Calculated properties

Within RPBE at r2SCAN's lattice, the N$_{\mathrm{i}}$–N$_{\mathrm{Si}}$ pair in diamond cubic elemental silicon (Fd$\bar{3}$m, no. 227) (charge 0, C2 symmetry) is found to have an average distance between the other of the two defect N atoms and its 3 neighbouring Si atoms in a supercell of 64 lattice sites sampled at a single k-point of 1.809 angstrom and an interatomic distance d_N–Si averaged over 3 Si atoms adjacent to one member of the defect's N pair (single-k-point calculation, 64-site supercell) of 1.809 angstrom.